First-principles data

1. silicon (111) surface strained by +2% with chlorine on two thirds of its sites and NC on the rest: our DFT code (r²SCAN) ionization energy 6.78 eV, electron affinity χs 6.17 eV
2. C-face 3C-SiC(111) terminated with 2/3 H and 1/3 F under +2% strain: VASP (HSE06) ionization energy 6.11 eV, electron affinity χs 3.99 eV
3. 1:1:1 Cl/F/H-terminated diamond (111) surface (ε = −2%): VASP (HSE06) ionization energy 6.66 eV, electron affinity χs 1.32 eV
4. Si-face 3C-SiC(111) terminated with 2/3 F and 1/3 Cl under +1.7% strain: HSE ionization energy 8.20 eV
5. carbon face of cubic SiC(111) functionalized with an equimolar monolayer of fluorine, NC and phosphorus and strained by +3%: HSE ionization energy 9.50 eV, electron affinity χs 7.46 eV
6. (2/3 ML H + 1/3 ML F)/Si(111) under an applied strain of −3%: VASP (HSE06) ionization energy 5.38 eV, electron affinity χs 4.59 eV
7. Ge(111) terminated with 2/3 CF3 and 1/3 Sb: our DFT code (r²SCAN) ionization energy 5.70 eV, electron affinity χs 5.35 eV
8. ⅓ H + ⅓ OLi + ⅓ SH on the Si face of 3C-SiC(111) at −0.5% strain: our DFT code (r²SCAN) ionization energy 4.53 eV